Calculated properties

With diffusion Monte Carlo on cohesion (with LDA's fixed nodes), we obtain for C6H6O8N4 (P21/c) a DMC atomization energy per atom of 4.48 eV per atom.